DFT results

r2SCAN gives the Σ9 (221)[1-10] symmetric tilt grain boundary in fcc Ag (remark: this method missed its lab check) an EGB of 0.464 J m⁻² and an excess volume per area, ΔV/A of 0.30 Å.
r2SCAN predicts that the asymmetric 38.8° grain boundary (-8 -11 10)/(16 -5 -2) (Σ95) in fcc Ir (remark: not checked against measurements) has an EGB of 1.93 J m⁻².
HSE06 predicts that the Σ37 (743)[-111] symmetric tilt grain boundary in diamond-cubic Si (remark: not checked against measurements; may depend on the cell's size) has an EGB of 0.880 J m⁻².
RPBE gives (11-23)/(11-23) symmetric tilt interface with common [1-100] axis between two grains of hcp Zr (remark: the same calculation in r2SCAN missed its lab check; a lower structure may exist; may depend on the cell's size; the boundary is a wide layer) an EGB of 0.671 J m⁻².
PBEsol predicts that the Σ5 (310)[001] symmetric tilt grain boundary in rock-salt TiC (remark: not checked against measurements) has an EGB of 2.625 J m⁻².
RPBE gives the asymmetric 52.2° grain boundary (5 -11 3)/(-5 -9 7) (Σ31) in CsCl-type IrAl (remark: not checked against measurements; may depend on the cell's size) an EGB of 1.3 J m⁻².
r2SCAN predicts that the (31-44) twin-matrix interface in HCP ruthenium (remark: this method missed its lab check) has an EGB of 2.098 J m⁻² and an excess volume per area, ΔV/A of 0.30 Å.
r2SCAN predicts that the Σ53 (6-41)[11-2] symmetric tilt grain boundary in fcc Cu (remark: this method missed its lab check; may depend on the cell's size) has an EGB of 0.781 J m⁻² and an excess volume per area, ΔV/A of 0.27 Å.
r2SCAN predicts that an hcp Os bicrystal boundary of symmetric tilt type, GB plane (11-25), tilt axis [1-100] (remark: this method missed its lab check) has an EGB of 2.664 J m⁻² and an excess volume per area, ΔV/A of 0.36 Å.
RPBE predicts that the Σ29 (730)[001] symmetric tilt grain boundary in bcc Fe (remark: the same calculation in r2SCAN missed its lab check) has an EGB of 1.662 J m⁻².
RPBE gives the asymmetric 43.2° grain boundary (5 -8 4)/(-10 -2 1) (Σ35) in L12 Ni3Si (remark: not checked against measurements; may depend on the cell's size) an EGB of 1.23 J m⁻².
HSE06 gives the Σ9 (221)[1-10] symmetric tilt grain boundary in rock-salt MgO (remark: not checked against measurements) an EGB of 2.241 J m⁻².
PBEsol predicts that the asymmetrical (-6 6 5)/(-7 7 1) tilt grain boundary formed by a 24.7° relative rotation around [110] in the CsCl-type phase of NiAl (remark: not checked against measurements; a lower structure may exist) has an EGB of 1.27 J m⁻².
RPBE predicts that the Σ59 (7-13)[11-2] symmetric tilt grain boundary in CsCl-type RhAl (remark: not checked against measurements) has an EGB of 1.451 J m⁻².
RPBE gives the Σ9 (221)[1-10] symmetric tilt grain boundary in fluorite CoSi2 (remark: not checked against measurements; may include another fault beside the boundary; a lower structure may exist) an EGB of 0.798 J m⁻².
RPBE gives Σ3 [1-10]((110)/(114)) asymmetric tilt GB of fcc Al (remark: the same calculation in r2SCAN missed its lab check) an EGB of 0.265 J m⁻².
r2SCAN predicts that the (21-34) twin-matrix interface in HCP titanium (remark: this method missed its lab check) has an EGB of 0.786 J m⁻² and an excess volume per area, ΔV/A of 0.07 Å.
PBEsol predicts that the bcc W Σ3[1-10](55-4)/(-1-18) ATGB (remark: the same calculation in r2SCAN missed its lab check) has an EGB of 1.450 J m⁻².
PBEsol gives the Σ25 (430)[001] symmetric tilt grain boundary in rock-salt ZrN (remark: not checked against measurements; may depend on the cell's size) an EGB of 1.928 J m⁻².
r2SCAN gives the asymmetric 46.8° grain boundary (1 -12 8)/(14 -3 2) (Σ19) in L12 Al3Sc (remark: not checked against measurements) an EGB of 1.04 J m⁻².
PBEsol gives (22-41)/(22-41) symmetric tilt interface with common [1-100] axis between two grains of hcp Re (remark: the same calculation in r2SCAN missed its lab check; a lower structure may exist) an EGB of 1.773 J m⁻².
r2SCAN predicts that the (11-24) twin boundary of MoP with the WC structure (remark: not checked against measurements) has an EGB of 1.825 J m⁻² and an excess volume per area, ΔV/A of 0.28 Å.
PBEsol gives the 78° asymmetrical (5 1 3)/(-5 2 1) grain boundary of NiSi (MnP structure) (remark: not checked against measurements) an EGB of 1 J m⁻².
RPBE predicts that the Σ9 (110)/(-7-78)[1-10] asymmetric tilt grain boundary in bcc Mo (remark: the same calculation in r2SCAN missed its lab check) has an EGB of 2.028 J m⁻².
r2SCAN gives the fcc Rh bicrystal boundary of Σ3 asymmetric tilt type, (55-1)∥(117), tilt axis [1-10] (remark: this method missed its lab check) an EGB of 1.04 J m⁻² and an excess volume per area, ΔV/A of 0.20 Å.
PBEsol gives the asymmetric 67° grain boundary (0 1 -3)/(-3 -2 3) in D023 Al3Zr (remark: not checked against measurements) an EGB of 1.21 J m⁻².
r2SCAN gives the (311) twin boundary in the C54 phase of TiSi2 (a-axis shortest, c-axis longest) (remark: not checked against measurements) an EGB of 1.215 J m⁻² and an excess volume per area, ΔV/A of 0.20 Å.
r2SCAN predicts that the Σ17 (530)[001] symmetric tilt grain boundary in bcc Ta (remark: this method missed its lab check) has an EGB of 1.417 J m⁻² and an excess volume per area, ΔV/A of 0.20 Å.
r2SCAN gives the Σ83 (735)[11-2] symmetric tilt grain boundary in rock-salt TaC (remark: not checked against measurements) an EGB of 2.445 J m⁻² and an excess volume per area, ΔV/A of 0.34 Å.
RPBE predicts that the asymmetric 56° grain boundary (-1 1 -10)/(1 0 1) in C11b WSi2 (remark: not checked against measurements; a lower structure may exist) has an EGB of 2.18 J m⁻².
r2SCAN gives the Σ19 (116)[1-10] symmetric tilt grain boundary in CsCl-type RuAl (remark: not checked against measurements) an EGB of 1.56 J m⁻² and an excess volume per area, ΔV/A of 0.20 Å.
PBEsol predicts that MoSi2 (C11b), (115)[1-10] symmetric tilt grain boundary (remark: not checked against measurements) has an EGB of 2.052 J m⁻².